Calculated properties

| Crystal | Symmetry | Theory | Energy of mixing from Pb3SSeTe and Sn3SSeTe in the I4mm structure [meV/atom] |
|---|---|---|---|
| PbSn2SSeTe | I4mm | r2SCAN+SOC | -9.108 |